Computed values

LaCoIrSi2 [I-4m2] | DFT-PBE | incompressibility 133 GPa